* CuSrBaO3 (Imm2): DFT (LDA) volume 15.1 Å³ per atom
* WPdSi (Pnma), +2% biaxial strain in the (001) plane: DFT-PBE volume 15.1 Å³ per atom